Simulation summary

ordered Ga₀.₅Al₀.₅O in No. 166
functional: Boltzmann equation in r2SCAN
wave-like tunneling fraction of the lattice thermal conductivity at 300 K from the Boltzmann transport equation with r2SCAN: 0.40 %
average phonon linewidth-to-frequency ratio at 300 K from the Boltzmann transport equation with r2SCAN: 1.09 %

MgGeAs2 in I-42d
functional: HSE06 with spin-orbit coupling
HSE06 direct–fundamental gap difference including SOC: 0.00 eV
HSE06 energy gap without minus with spin-orbit interaction: 0.06 eV